We ran r²SCAN+rVV10 on the reaction SiH4(g) → SiH3* + H* (dissociative adsorption) at two neighbouring top atoms (bare C and bare C) on 4H-polytype SiC(000$\bar{1}$) otherwise covered by H (surface supercell of 0.98 nm²) and found that its length of the newly formed Si-C bond in the product is 1.86 angstrom and its length of the newly formed H-C bond in the product is 1.10 angstrom.